{"compound": "Co1 Pu1 Sb1", "space_group": "F-43m", "method": "DFT-HSE06", "theoretical band gap [eV]": 0.58}
{"compound": "Ga1 Ru2 Sn1", "space_group": "Fm-3m", "method": "DFT-r2SCAN", "remark": "metallic, and in good metals electrons carry most of the heat", "bulk modulus divided by modulus of rigidity": 2.41, "speed of longitudinal sound waves [km s⁻¹]": 5.47, "S-wave velocity VS [km s⁻¹]": 2.83, "average sound velocity [km s⁻¹]": 3.17, "Debye temperature [K]": 382, "κ_min [W m-1 K-1]": 1.0}
{"compound": "La3 N4 Nb2 P2", "space_group": "I4/mmm", "method": "DFT-r2SCAN", "La 5d contribution to N(EF) in states per eV per La atom": 0.14, "La 4f contribution to N(EF) in states per eV per La atom": 0.048, "Nb 4d contribution to N(EF) in states per eV per Nb atom": 0.52, "P 3p contribution to N(EF) in states per eV per P atom": 0.15, "N 2p contribution to N(EF) in states per eV per N atom": 0.033}
{"compound": "As3 Cs3 Ru2", "space_group": "P21/m", "method": "r²SCAN+rVV10", "Ru 4d contribution to N(EF) in states per eV per Ru atom": 1.07, "As 4s contribution to N(EF) in states per eV per As atom": 0.004, "As 4p contribution to N(EF) in states per eV per As atom": 0.73}
{"compound": "Ba12 In1 Sr3", "space_group": "P4/mmm", "method": "DFT-r2SCAN", "density of electronic states at εF [per eV per atom]": 0.54}
{"compound": "TlGdP4O12", "space_group": "C2/c", "method": "DFT-r2SCAN", "volume [Å3/atom]": 13.6}
{"compound": "B2 Co1 Fe1 La1", "space_group": "I-4m2", "method": "DFT-r2SCAN", "shortest Co–B bond length [Å]": 1.97, "shortest Fe–B bond length [Å]": 1.97, "shortest La–Fe bond length [Å]": 3.10}
{"compound": "Al9 Fe2 Sr1", "space_group": "P6/mmm", "method": "DFT-r2SCAN", "product of resistivity and electron mean free path along the least favourable axis [×10⁻¹⁶ Ω m²]": 36.3}
{"compound": "La3Pd2Al4", "space_group": "C2/m", "method": "DFT-r2SCAN", "ε′(633 nm)": -2.7, "imaginary relative permittivity (2nk) at 633 nm": 21}
{"compound": "Br6 Pa1 Sn1", "space_group": "C2/m", "method": "r²SCAN+rVV10", "formation energy [eV atom⁻¹]": -1.34}
{"compound": "Ag2 Ir1 Y3", "space_group": "P-3m1", "method": "DFT-r2SCAN", "N(EF) with SOC [per eV per atom]": 0.68}
{"compound": "Pd1 Sb1 Sn1 Sr1", "space_group": "Cmcm", "method": "r²SCAN+rVV10", "spectral width of the hyperbolic regime [eV]": 0.00, "mean imaginary part of the interband dielectric function from 800 to 2500 nm": 29}
{"compound": "Au2 Ge1 Mn1", "space_group": "Pmma", "method": "DFT-r2SCAN", "occupation n_5d per Au atom": 9.7, "centroid of the occupied Au 5d PDOS (EF = 0) [eV]": -5.10, "occupation n_3d per Mn atom": 5.5, "centroid of the occupied Mn 3d PDOS (EF = 0) [eV]": -3.47, "occupation n_4s per Ge atom": 1.7, "centroid of the occupied Ge 4s PDOS (EF = 0) [eV]": -8.65}
{"compound": "Sc4Sb2AsS", "space_group": "P2/m", "method": "DFT-r2SCAN", "N(EF) with SOC [per eV per atom]": 0.30}
{"compound": "Ag1 Cs1 S4 W1", "space_group": "P21/m", "method": "r²SCAN+rVV10", "volume [Å3/atom]": 28.1}
{"compound": "Al5 Ni4 Rh1", "space_group": "P4/mmm", "method": "DFT-r2SCAN", "Ni 3d contribution to N(EF) in states per eV per Ni atom": 0.46, "Rh 4d contribution to N(EF) in states per eV per Rh atom": 0.34, "Al 3p contribution to N(EF) in states per eV per Al atom": 0.22}